When a C atom (bonded to 3 C and Hf; one of 2 alike) of intact adsorbed Hf(MeCp)2Me(OMe) on hydroxylated monoclinic ZrO2 (-111) facet with 4.5 μ-OH groups per nm² (coverage = 0.75/nm2) is calculated with r2SCAN+rVV10, the minimum C–C bond length is 1.40 Å, the maximum C–C bond length is 1.49 Å, the C–Hf bond length is 2.69 Å and the height above the topmost non-hydrogen atom of the adsorbate-free surface is 2.8 Å.

We ran r2SCAN+rVV10 on a C atom (in a molecule with no bond to the surface; bonded to 3 C and Ru; one of 2 alike) of intact adsorbed Ru(EtCp)2 on hydroxylated α-Al2O3(0001) surface with 15.3 bridging OH groups per nm² (coverage = 0.73/nm2) and found that its minimum C–C bond length is 1.43 Å, its maximum C–C bond length is 1.49 Å, its C–Ru bond length is 2.19 Å and its height above the topmost non-hydrogen atom of the adsorbate-free surface is 4.2 Å.